RPBE-D3//r2SCAN+rVV10 predicts that AlMe3 adsorbed on hydroxylated α-Al2O3(0001), with 15.3 bridging OH per nm² (molecular adsorption, coverage 0.73 nm⁻²) (remark: not checked against measurements; counts from the monomer, though the vapour can be largely dimers) has an adsorption energy (negative if bound) of -1.49 eV. B2GP-PLYP-D3(BJ)//ωB97X-D3(BJ) gives the polar dissociation of an isolated GeH3Br molecule to GeH3⁺ and Br⁻ by electron impact (remark: not checked against measurements) a thermochemical threshold energy at 0 K of 8.16 eV.